With PBEsol, we obtain for ZrVF$_{6}$ [I4/mmm] (remark: doubtful) a maximum atom-resolved spin moment of 2.071 μB.